Computed values

At the SG4 level, cubic RhAsS(1 1 0) surface (#198) (d_slab = 12.2 Å) (remark: doubtful: it includes the strain energy of another functional's geometry) shows a surface energy per unit area of 1.7 J m-2. According to PBEsol, orthorhombic TiTaB3(0 0 1) surface (#63) (d_slab = 9.2 Å) has a surface energy per unit area of 4.1 J m-2. According to vdW-DF2, S_i^{0} in monoclinic Sc6Se5S (#12) (supercell of 36 atoms) has a mean density of states in a window of roughly ±0.4 eV centred on EF of 0.454 states/eV per atom. According to HSE06, Sn_As (site 1 of 3) in monoclinic Pb2As3O6Br (#11) (substitution level 1/12) has a ΔE_sub of 0.9 eV. According to PBEsol+DMFT, Ni_Co (next to 4 Al, 4 Co and 4 W) in tetragonal TiWCo3Al3 (#115) (substitution level 1/12) has a largest lasting magnetic moment of any d shell in the paramagnetic regime of 0.412 μ_B and a largest equal-time local magnetic moment of any d shell of 1.651 μ_B. At the HSE06 level, Ga_Y^{0} (6-fold site) in hexagonal Y4GaN3 (#194) (pure-element reservoirs, 48-atom supercell) (remark: doubtful: it includes the strain energy of another functional's geometry) shows an energy of formation of 5.0 eV. At the HSE06 level, a (110) film of Ca3SnSe4 (about 12 Å thick ({100} on the underlying cubic axes), with Zn for the outermost Ca) shows a calculated lowest direct bandgap of 0.935 eV. At the PBEsol+DMFT level, Pt substituting for Cr in KCrS2 (R3m) (1 in 7) shows a largest lasting magnetic moment of any d shell in the paramagnetic regime of 3.183 μ_B and a largest equal-time local magnetic moment of any d shell of 3.381 μ_B. At the LDA level, tetragonal YMnSiN(1 0 0) surface (#129) (d_slab = 7.2 Å) shows a magnetic moment per atom of 0.5 μ_B/atom. According to HISS, tetragonal La3Zn2(1 0 1) surface (#139) (d_slab = 3.7 Å) has a calculated energy band gap of 0.0 eV. According to HSE06+D3, a sheet of ZrSnSe4 (P21/m) (2 layers) has a cleaving energy of 0.2 J m-2. At the optB88-vdW level, a sheet of WSTe (Imm2) (2 layers) shows an ionization potential of 4.8 eV. At the MS1 level, V_B^{0} (site 3 of 7) in monoclinic B7P4AsSb2 (#8) (supercell of 42 atoms) shows a calculated widest band gap in the vicinity of the Fermi level of 0.494 eV and a calculated energy separation between the highest filled and lowest empty states of 0.000 eV. At the HSE03 level, SrYSe2F (P4/nmm) shows a calculated lowest direct bandgap of 0.628 eV. According to BLYP, rhombohedral RuNi2Cu(11-20) surface (#160) (d_slab = 5.1 Å) has a mean density of states in a window of roughly ±0.2 eV centred on EF of 1.642 states/eV per atom, a spin polarization near the Fermi level of -34.92 % and a largest local spin magnetic moment μ_spin of 0.636 μ_B. At the r2SCAN level, triclinic B5P2AsSb2 (#1) shows a B0 of 134 GPa. At the r2SCAN level, tetragonal Lu5ScAl2N (#107) shows a formation energy per atom of -0.7 eV atom⁻¹. At the N12 level, hexagonal CoWP2(11-20) surface (#194) (d_slab = 4.9 Å) (remark: doubtful) shows a mean density of states in a window of roughly ±0.2 eV centred on EF of 0.596 states/eV per atom. According to SevenNet-0 (machine-learned potential), Hf substituting for Ta (next to 4 Mo and 4 W) in Ta4W3Mo (Pmmm) (1 in 16) has a ΔE_sub of 0.2 eV. According to PBEsol, Fe_Ga in orthorhombic In3Ga2As3Sb2 (#22) (substitution level 1/6) (remark: doubtful: the moment doesn't fit the electron count, so bands are partly filled on this k-mesh) has a net spin magnetization integrated over the cell of 3.375 μ_B and a largest local spin magnetic moment μ_spin of 2.704 μ_B. At the HSE06 level, cubic LiNbFeSn(1 1 0) surface (#216) (d_slab = 4.3 Å) shows a largest local spin magnetic moment μ_spin of 3.111 μ_B. At the PBEsol level, monoclinic Ti2Nb3N5 (#12) shows a mean density of states in a window of roughly ±0.2 eV centred on EF of 0.440 states/eV per atom, an arithmetic mean of the Voigt and Reuss shear moduli of 167.1 GPa, a VRH-averaged elastic modulus E of 427.1 GPa, a Poisson's ratio νH in the Hill approximation of 0.278, a polycrystalline longitudinal sound velocity of 8.596 km s⁻¹ and a polycrystalline shear wave velocity of 4.767 km s⁻¹. At the LDA level, the (11-20) surface of RbGeVCl6 (P312) (6.5 Å film) shows a largest local spin magnetic moment μ_spin of 1.887 μ_B. According to PBEsol, trigonal SrSn2Te3 (#164) has a B0 of 42 GPa. At the PBEsol level, orthorhombic Cd3S2Te (#44) shows a volume of 28 Å³ per atom. At the PET-OMAD-S (machine-learned potential) level, monoclinic HfNb2Sn (#11) (remark: doubtful) shows a lowest ω_opt(Γ) (< 0 if imaginary) of 47.82 cm-1. According to HSE03, Zr substituting for Ca in CaYPd6 (P4/mmm) (1 in 4) has a mean density of states in a window of roughly ±0.4 eV centred on EF of 0.411 states/eV per atom. At the PBEsol level, monoclinic ScSbO4 (#14) shows a directionally averaged hole effective mass (harmonic mean) of 1.824 m_e, an arithmetic mean of the Voigt and Reuss shear moduli of 95.23 GPa, a VRH-averaged elastic modulus E of 243.7 GPa, a Poisson's ratio νH in the Hill approximation of 0.280 and a polycrystalline longitudinal sound velocity of 7.598 km s⁻¹. At the r2SCAN level, monoclinic RhPt2Bi4(0 0 1) surface (#12) (d_slab = 18.2 Å) shows an E_vac − EF of 4.3 eV. At the r2SCAN level, orthorhombic Mn2Ge (#69) shows an a of 5.294 Å, a cell parameter along the b axis of 5.296 Å, a c of 13.08 Å, a calculated density of 6.612 g/cm³, an avg. NN distance rNN of 2.561 Å and an average nearest-neighbor distance around Ge (CN = 9) of 2.621 Å. At the r2SCAN level, O substituting for B in NbB2 (P-3m1) (1 in 36) shows a mean density of states in a window of roughly ±0.4 eV centred on EF of 0.312 states/eV per atom. According to r2SCAN, the (100) surface of MgZr2In (I4/mmm) (4.4 Å film) has a mean density of states in a window of roughly ±0.2 eV centred on EF of 1.517 states/eV per atom.